DFT results

- Nb4GaGe (space group P4/mcc): r2SCAN+SOC density of states within about 0.4 eV of the Fermi energy 0.650 states/eV per atom